crystal & symmetry & case & method & remark & result \\
\hline
indium-doped wurtzite GaN (16.7% of cation sites) & - & (0001) film, -3% biaxial strain, one Ga$_{40}$In$_8$N$_{48}$ SQS & r2SCAN+rVV10 & not checked against measurements & stiffened longitudinal acoustic velocity along c 8.05 km s⁻¹ \\
Nb & #229 & nearest-neighbor V$_{\mathrm{Nb}}$–Mn$_{\mathrm{Nb}}$ pair, in the lowest-lying minimum on its diffusion path & DFT (r2SCAN) & the same calculation in PBEsol missed its lab check & trace of the relaxation volume tensor -11.9 Å^3 \\
surface-bound MoOBr$_4$ on (10-11)-oriented hexagonal MoSi$_2$ with silicon termination & - & - & optB88-vdW//rev-vdW-DF2 & the same calculation in rev-vdW-DF2 missed its lab check; the surface itself rearranges & ΔE$_{ads}$ (negative for stable adsorption) -3.46 eV; energy of formation from Mo(s), HBr(g), H$_2$O(g) and H$_2$(g) -4.87 eV \\
amorphous oxide with a metal composition of In:Ga:Zn = 4:1:1 & - & O atom (neighbours In at 2.10 Å (which has 5 O), In at 2.12 Å (6 O), In at 2.26 Å (6 O), In at 2.28 Å (5 O); 3.62 Å from the defect) at interstitial H (charge -1; as H on metal; nearest metals Zn at 1.7 Å, In at 2.1 Å, Ga at 2.2 Å, In at 3.2 Å and In at 3.7 Å) & HSE06 on r2SCAN geometries & such values missed their lab check; a learned potential made the glass; usually not the lowest form at this charge; includes a lasting rearrangement of the glass & ¹⁷O QCC (C_Q) 3.06 MHz; quadrupolar asymmetry parameter η$_Q$ 0.31 \\
BaCu4As2 & R-3m & r2SCAN structure & LAK & - & Sharvin conductance per unit area through the (0001) plane 0.172 ×10¹⁵ S/m²; Sharvin conductance per unit area through the (10-10) plane 0.230 ×10¹⁵ S/m²; Sharvin conductance per unit area through the (11-20) plane 0.227 ×10¹⁵ S/m²; Sharvin conductance per unit area through the (10-11) plane 0.231 ×10¹⁵ S/m² \\
amorphous SiO$_2$ film surface with an areal OH density of 4.1/nm² & - & MoO2Cl2 adsorbed on a full inhibitor layer of butylphosphonic acid (bound by BuPO3H2 + OH* → PC4H10O3* + H2O; 3.4 per nm²), cell footprint 1.45 nm², gas pressure set to 10 Pa & transition-state theory on HSE06-D3(BJ)//r2SCAN+rVV10 & not checked against measurements; one patch of a glass that a learned potential made; the slab has a lower form; with estimated vibrations & log10 θ$_{eq}$ of the intact molecule at 400 °C, neglecting reactions -7.4 \\
bare Mo(110) surface & - & reaction [S]* + Mo(CO)6 → [S]Mo(CO)5* + CO at a full inhibitor layer of hexanethiol (bound by HexSH → C6H13* + S* + ½ H2; 2.6 per nm²), surface cell area 1.54 nm² & optB88-vdW//r2SCAN+rVV10 & not checked against measurements & ΔE, separated reactants → adsorbed products 0.12 eV \\
ScAl7N8 & Cm & Co on Al's site, an ordered alloy, on the 2a site with 4 N neighbours at a mean 1.91 Å, with the pure elements as reservoirs & r2SCAN with HSE06 band edges & not checked against measurements & defect formation energy E^f for a mid-gap Fermi level 4.21 eV; stable charge state q at midgap E$_F$ -1 e \\
removal of NH$_2$ from gaseous V(NH$_2$)$_3$ to leave V(NH$_2$)$_2$ & - & - & B2GP-PLYP-D3(BJ)//ωB97X-D3(BJ) & not checked against measurements & ΔE$_{diss}$(0 K) 3.41 eV \\
H interstitial in amorphous In$_2$O$_3$ & - & sample #3, 180 atoms & DD-PBE0 + transition-state theory with r2SCAN prefactors & a learned potential made the glass; the activation energy is too high, to judge by measurements & base-10 logarithm of the defect diffusivity in cm²/s at 100 °C in the +1 charge state -18.6; base-10 logarithm of the defect diffusivity in cm²/s at 200 °C in the +1 charge state -15.0; base-10 logarithm of the defect diffusivity in cm²/s at 300 °C in the +1 charge state -12.7; base-10 logarithm of the defect diffusivity in cm²/s at 400 °C in the +1 charge state -11.0 \\
antimony ad-atom on a single freestanding sheet of 2H-phase MoS$_2$ & - & - & hybrid DFT (HSE06) & - & most stable charge state for E$_F$ at midgap 0.00 e; maximum stable charge state 1 e; minimum stable charge state 0.00 e \\
a single Cu adatom at an A step (with a square microfacet) of Ni(111) & - & - & transition-state theory on r2SCAN+rVV10 with RPBE's prefactor & this method missed its lab check on barriers & rate constant k(25 °C) per path for terrace hops 6.2e+10 s⁻¹ \\
non-crystalline InGaZnO$_4$ formed by cooling at 3 kelvin per picosecond & - & O atom (bonded to 2 In and 2 Zn; 3.66 Å from the defect) at interstitial H (charge -1; as a hydroxyl; nearest metals Zn at 2.5 Å, Zn at 2.6 Å, Ga at 2.7 Å, Zn at 2.8 Å and Ga at 3.2 Å) & DFT (r2SCAN) & such values missed their lab check; a learned potential made the glass; metals trap two of the electrons, and in HSE06 such forms are almost never as stable as charge +1; includes a lasting rearrangement of the glass & ¹⁷O QCC (C_Q) 3.06 MHz; quadrupolar asymmetry parameter η$_Q$ 0.43 \\
bare Ru(0001) surface & - & tricarbonyl(trimethylenemethane)ruthenium adsorbed on a full inhibitor layer of N,N-dimethylaniline (bound by PhNMe2 → C8H10N* + ½ H2; 1.9 per nm²), cell footprint 1.57 nm², gas pressure set to 10 Pa & transition-state theory on rev-vdW-DF2//r2SCAN+rVV10 & not checked against measurements; with estimated vibrations & log10 θ$_{eq}$ of the intact molecule at 250 °C, neglecting reactions -10.0 \\
interstitial H near the interface of amorphous Al2O3 on amorphous In3GaZn2O8 & - & 0.5 Å into the amorphous In3GaZn2O8 from interface 1, bonded to 1 O at charge +1, bonded to 1 In + 1 Zn at charge -1 & hybrid DFT (HSE06) & one site in one model; this method missed its lab check & 1H isotropic hyperfine interaction at the main spin-bearing atom, charge state 0 1375.4 MHz \\
first intermediate in the aqueous cleavage of the Si-N bond of Si(NH2)(OH)2-N(SiH3)2 (a cluster model of silicon nitride) by water & - & 3 further explicit waters, in pure water, associative path; at this point: adduct & ωB97M-V/SMD//B3LYP-D4 & - & Si-N Wiberg bond order (bond to the leaving group) 0.64; q$_{IAO}$(central Si) 1.81 e; leaving N atom charge (IAO) -1.34 e \\
CH$_3$Cl* → CH$_3$* + Cl* on Rh(211) & - & - & harmonic transition-state theory on r2SCAN+rVV10//rev-vdW-DF2 & the same calculation in rev-vdW-DF2 missed its lab check on barriers; the slab's lower magnetic state isn't used & log10 of the forward rate coefficient in s⁻¹ at 200 °C 7.3; log10 of the forward rate coefficient in s⁻¹ at 300 °C 8.3; log10 of the forward rate coefficient in s⁻¹ at 400 °C 9.0; log10 k$_b$ (s⁻¹ per site, unit coverages) at 300 °C -6.9; log10 of the reactive sticking probability at 300 °C 0.0 \\
the reaction AlH(CH3)2Cl* → AlH(CH3)2* + Cl* on Al-terminated RuAl(100) & - & - & optB88-vdW//rev-vdW-DF2 & the same calculation in rev-vdW-DF2 missed its lab check & energy barrier for the surface reaction from the adsorbed initial state 0.08 eV \\
NH$_3$-assisted hydrolysis of the Si–O bond in the SiO$_2$ cluster model Si(OSiH$_3$)$_2$(OH)-OSiH$_3$ in aqueous solution & - & 3 additional explicit water molecules, 1 M etchant, associative mechanism & ωB97M-V/C-PCM//B3LYP-D4 & this method missed its lab check & Gibbs energy of activation at 25 °C taken as the largest increase from the reactants or any preceding minimum 62.6 kJ mol⁻¹; log10 of the Eyring rate constant per bond (s⁻¹) at 25 °C and 1 M etchant 1.8 \\
GaAs & F-43m & Sc on Ga's site at the intrinsic stacking fault on (111), charge 0 & r2SCAN (VASP) & - & relaxation volume at a bulk-like site far from the fault plane 11.9 Å^3 \\
β-Si3N4(0001) with 6.0 NH2 and 6.0 NH per nm² & - & reaction N-HfCl3* + NH3 → N-HfCl2(NH2)* + HCl (co-reactant's ligand exchange; following N-H* + HfCl4 → N-HfCl3* + HCl; the grafted Hf is bonded to one N and three NH2 of the surface), 1.50 nm² cell & transition-state theory on HSE06-D3(BJ)//r2SCAN+rVV10 & r2SCAN+rVV10 missed its lab check on barriers; the products lie above the transition state & log k (base 10, s⁻¹) referenced to the adsorbed state, T = 300 °C -1.6; log k (base 10, s⁻¹) referenced to the adsorbed state, T = 400 °C 0.3 \\
heavily doped β-Ga$_2$O$_3$ (C2/m) in which Si occupies 1.67% of the Ga positions (N_Si = 6.3×10²⁰ cm⁻³) & - & neutral dopant in a periodic supercell, site coordinated by 4 O, undoped r2SCAN lattice parameters, without SOC & TASK on r2SCAN geometries & the same calculation in HSE06 missed its lab check & computed energy gap change of the dopant-free host with an equal number of excess electrons in a homogeneous neutralizing background -0.024 eV; optical band gap widening (undoped host, same electron concentration, jellium background) 0.761 eV; electron optical mass in the jellium-doped pure host at equal carrier density 0.405 m₀; bare plasma frequency ω$_p$ of the dopant-free host with equally many electrons in jellium 1.47 eV \\
single-atom Sc on a suspended graphene monolayer with a 21.8° misorientation tilt grain boundary built from pentagons and heptagons & - & where the atom settles on the sheet & r2SCAN+rVV10 & - & net atomic charge of Sc from Bader analysis 1.34 e; nearest-neighbour Sc–C distance 2.30 Å \\
gaseous AlMe2(OSiMe3) & - & name: dimethyl(trimethylsiloxo)aluminium & ωB97M-V//ωB97X-D3(BJ) & not checked against measurements & VIE 9.62 eV; adiabatic IP 8.95 eV \\
alpha-Al$_2$O$_3$ & - & nearest-neighbor H$_{\mathrm{i}}$–C$_{\mathrm{Al}}$ pair, charge state +2 & DFT (r2SCAN) & such values missed their lab check, which had only other elements & initial-state shift in Al 2p core-electron binding energy (ΔCEBE) from its perfect-crystal value, for a single atom 1.7 Å from the defect center 0.52 eV; initial-state shift in Al 2p core-electron binding energy (ΔCEBE) from its perfect-crystal value, for a single atom 3.6 Å from the defect center 1.02 eV; initial-state shift in Al 2p core-electron binding energy (ΔCEBE) from its perfect-crystal value, for a single atom 4.6 Å from the defect center 0.86 eV \\
O vacancy in the vicinity of the a-InGaZn$_4$O$_7$/a-HfO$_2$ interface & - & 1.0 Å from interface 1 in a-HfO$_2$, coordinated by 2 Hf and 1 Zn & hybrid DFT (HSE06) & one site in one model; one charge is only metastable; a charge may be bound only by the small cell; this method missed its lab check; includes rebonding & vertical transition level relative to the a-InGaZn$_4$O$_7$ valence band maximum, q = 0 → +1 1.50 eV; lattice relaxation energy following the vertical 0 → +1 transition 1.14 eV; mass-weighted distortion ΔQ (+1/0) 4.9 amu^½ Å \\
diamond cubic Si & #227 & Hf$_{\mathrm{i}}$ center, charge +1, spin 3/2, about Td symmetry, nucleus: Si with 4 Si at 2.35 to 2.36 Å, 5.96 Å from the atom with the most spin, mean of 12 alike & PBEsol on HSE06 geometries & the isotropic part lacks core polarization & ²⁹Si a$_{iso}$ -4.97 MHz; ²⁹Si anisotropic HFCC A$_{aniso}$ (A∥ = A$_{iso}$ + 2A_aniso) -0.32 MHz \\
gaseous Ta(NEtMe)2 & - & name: bis(ethylmethylamido)tantalum & ωB97M-V//ωB97X-D3(BJ) & not checked against measurements; a ground state's spin is unsure & adiabatic ionisation energy to the rearranged cation 5.57 eV; adiabatic electron affinity (EA_a) 0.08 eV; VDE (anion) 0.24 eV \\
ScAl$_3$ & #221 & freestanding 0.72-nm-thick (110)-oriented thin film, 5 atomic layers thick, Al-terminated top and bottom, top side covered with 4.2 ordered H adatoms per nm² & PBEsol on rescaled r2SCAN geometries & this method missed its lab check on elements' work functions & electron work function W, mean of the top and bottom sides 4.11 eV \\
Si$_3$N$_4$-covered Si(001) & - & N atom (bonded to 3 Si at 1.71 to 1.76 Å; 2.6 Å from the defect's centre; 0.1 Å into the amorphous Si3N4 from the interface) at an N dangling bond (backed by two Si) with O in place of the N (charge 0; 0.6 Å into the amorphous Si3N4 from the interface) in a stack & PBEsol ΔSCF on HSE06 geometries & atoms' shifts narrowly missed their lab check; one small model of the interface & E$_B$ − ⟨E$_B$⟩ for N 1s (average taken inside the amorphous Si$_3$N$_4$ without the defect) -0.34 eV; ΔE$_{init}$(N 1s) relative to the mean binding energy inside defect-free a-Si$_3$N$_4$ 0.04 eV; final-state term in ΔE$_B$(N 1s), taking the interior mean of the defect-free amorphous Si$_3$N$_4$ as zero -0.38 eV \\
CHNH$_2$* → NH$_2$* + CH* on Si-terminated PtSi(011) (lattice parameters b < a < c) & - & - & optB88-vdW//rev-vdW-DF2 & not checked against measurements; the surface itself rearranges & reaction energy with each species adsorbed separately -0.13 eV \\
isolated neutral Al–Os atom pair & - & b = 0 trajectory on the lowest electronic state found, as a function of relative translational energy & scalar-relativistic Hartree-Fock & not checked against measurements & r$_{min}$(E = 300 eV) 0.792 Å; r$_{min}$(E = 1000 eV) 0.558 Å; r$_{min}$(E = 3000 eV) 0.3884 Å \\